RPBE//rev-vdW-DF2 gives the step in which adsorbed CH3C(CH2)CH3 and adsorbed O react to give adsorbed CH3C(CH2)CH2 and adsorbed OH on Mo(111) a reaction barrier referenced to the separately adsorbed reactants of 0.63 eV. DFT (r2SCAN) gives Cl on Al's site in NiAl [Pm-3m] a ΔV_rel, 216-site supercell of 7.2 Å^3, a distance from the point-defect atom to the closest nickel atom of 2.36 Å, a displacement of the Cl defect atom from its site center of 0.46 Å and a Q_Bader(Cl), defect atom of -0.72 e.